Calculated properties

Crystal, Case, Functional, Remark, Total spin moment per cell [μB], Largest single-site spin moment (m_max) [μB]
α-sodium metaaluminate, "neutral Na vacancy (V_Na), simulation box of 52 atoms", DFT (LDA), doubtful, 0.263, 0.018